DFT results

HSE06 predicts that a missing nitrogen atom (V_N) in beta-silicon nitride (charge +2, spin 1/2, on the N site with 3 Si at a mean 1.73 Å, about Cs symmetry, nucleus: N with 3 Si at 1.68 to 1.76 Å, 3.79 Å from the atom with the most spin, mean of 2 alike) (remark: this charge is never the stable one) has a smallest-magnitude principal value of the ¹⁴N hyperfine tensor of 2.91 MHz, a ¹⁴N A-tensor eigenvalue of intermediate magnitude of 2.96 MHz, an A(¹⁴N) principal value (largest in magnitude) of 6.32 MHz and a part of the ¹⁴N hyperfine constant a_iso due to core-electron spin polarization of -0.93 MHz.
HSE06 gives a pair made of a missing aluminum atom and an interstitial hydrogen atom (V_Al–H_i) in w-aluminum nitride (charge 0, spin 1, about Cs symmetry, nucleus: N with 3 Al at 1.87 to 1.89 Å, with the most spin, mean of 2 alike) a smallest-magnitude principal value of the ¹⁴N hyperfine tensor of -3.18 MHz, a ¹⁴N A-tensor eigenvalue of intermediate magnitude of -3.48 MHz, an A(¹⁴N) principal value (largest in magnitude) of 48.9 MHz and a part of the ¹⁴N hyperfine constant a_iso due to core-electron spin polarization of -17.4 MHz.